compound  case  theory  surface energy averaged over both terminations [J/m²]  ESS − EV (filled surface states) [eV]  mean direction-averaged surface stress (tensile positive) [N/m]
hexagonal perovskite Ba5Nb4O15  (01-11) surface plane, top layer BaO, then Ba and, on the other side, top layer Ba, then O  DFT-r2SCAN  0.94  0.34  1.1